{"compound": "Al3 Br12 Nd1", "space_group": "P3121", "method": "r2SCAN+rVV10", "mean atoms-in-molecules (AIM) charge on Nd [e]": 2.04, "mean atoms-in-molecules (AIM) charge on Al [e]": 2.36, "mean atoms-in-molecules (AIM) charge on Br [e]": -0.76}
{"compound": "ScSn", "space_group": "Pnma", "method": "r2SCAN", "mean atoms-in-molecules (AIM) charge on Sc [e]": 1.43, "mean atoms-in-molecules (AIM) charge on Sn [e]": -1.43}
{"compound": "Au6 Pd2 Ti1", "space_group": "C2/m", "method": "r2SCAN", "mean atoms-in-molecules (AIM) charge on Ti [e]": 1.64, "mean atoms-in-molecules (AIM) charge on Pd [e]": -0.14, "mean atoms-in-molecules (AIM) charge on Au [e]": -0.23}
{"compound": "Al1 S1", "space_group": "R-3m", "method": "r2SCAN+rVV10", "mean atoms-in-molecules (AIM) charge on S [e]": -1.58}
{"compound": "orthorhombic Y2Mo3O12", "space_group": "Pbcn", "method": "r2SCAN", "mean atoms-in-molecules (AIM) charge on Y [e]": 2.36, "mean atoms-in-molecules (AIM) charge on Mo [e]": 2.77, "mean atoms-in-molecules (AIM) charge on O [e]": -1.09}
{"compound": "ordered Zr0.5Ti0.5Ga", "space_group": "Pmmm", "method": "r2SCAN", "mean atoms-in-molecules (AIM) charge on Zr [e]": 1.00, "mean atoms-in-molecules (AIM) charge on Ti [e]": 1.01, "mean atoms-in-molecules (AIM) charge on Ga [e]": -1.01}
{"compound": "V2CrMn", "space_group": "P4/mmm", "method": "r2SCAN", "mean atoms-in-molecules (AIM) charge on V [e]": 0.55, "mean atoms-in-molecules (AIM) charge on Cr [e]": -0.40, "mean atoms-in-molecules (AIM) charge on Mn [e]": -0.70}
{"compound": "Cs1 Pu1 Se3 Tl1", "space_group": "P21/m", "method": "r2SCAN+rVV10", "mean atoms-in-molecules (AIM) charge on Cs [e]": 0.78, "mean atoms-in-molecules (AIM) charge on Tl [e]": 0.48, "mean atoms-in-molecules (AIM) charge on Pu [e]": 1.81, "mean atoms-in-molecules (AIM) charge on Se [e]": -1.02}
{"compound": "La3 Ni4 Zn2", "space_group": "C2/m", "method": "r2SCAN", "mean atoms-in-molecules (AIM) charge on La [e]": 1.22, "mean atoms-in-molecules (AIM) charge on Ni [e]": -0.77, "mean atoms-in-molecules (AIM) charge on Zn [e]": -0.29}
{"compound": "LaPdPtAl", "space_group": "P-6m2", "method": "r2SCAN", "mean atoms-in-molecules (AIM) charge on La [e]": 1.59, "mean atoms-in-molecules (AIM) charge on Pd [e]": -1.20, "mean atoms-in-molecules (AIM) charge on Pt [e]": -2.05, "mean atoms-in-molecules (AIM) charge on Al [e]": 1.65}
{"compound": "CsLiGd2S4", "space_group": "Cmcm", "method": "r2SCAN+rVV10", "mean atoms-in-molecules (AIM) charge on Cs [e]": 0.78, "mean atoms-in-molecules (AIM) charge on Li [e]": 0.87, "mean atoms-in-molecules (AIM) charge on Gd [e]": 1.94, "mean atoms-in-molecules (AIM) charge on S [e]": -1.38}
{"compound": "Nb1 Ni5 Sn5 Ti4", "space_group": "R3m", "method": "r2SCAN", "mean atoms-in-molecules (AIM) charge on Ti [e]": 1.39, "mean atoms-in-molecules (AIM) charge on Nb [e]": 1.14, "mean atoms-in-molecules (AIM) charge on Ni [e]": -1.12, "mean atoms-in-molecules (AIM) charge on Sn [e]": -0.23}
{"compound": "N3 Sc2 Ta1", "space_group": "Pnma", "method": "r2SCAN", "mean atoms-in-molecules (AIM) charge on Sc [e]": 1.79, "mean atoms-in-molecules (AIM) charge on Ta [e]": 2.12, "mean atoms-in-molecules (AIM) charge on N [e]": -1.90}
{"compound": "B2 Ir5 La2 Mg1", "space_group": "P4/mbm", "method": "r2SCAN", "mean atoms-in-molecules (AIM) charge on La [e]": 1.48, "mean atoms-in-molecules (AIM) charge on Mg [e]": 1.60, "mean atoms-in-molecules (AIM) charge on Ir [e]": -0.94, "mean atoms-in-molecules (AIM) charge on B [e]": 0.06}
{"compound": "As2 Fr3 Tl1", "space_group": "Ibam", "method": "r2SCAN+rVV10", "mean atoms-in-molecules (AIM) charge on Fr [e]": 0.68, "mean atoms-in-molecules (AIM) charge on Tl [e]": 0.26, "mean atoms-in-molecules (AIM) charge on As [e]": -1.15}
{"compound": "CrNi2Rh", "space_group": "P4/mmm", "method": "r2SCAN", "mean atoms-in-molecules (AIM) charge on Cr [e]": 0.91, "mean atoms-in-molecules (AIM) charge on Ni [e]": -0.14, "mean atoms-in-molecules (AIM) charge on Rh [e]": -0.63}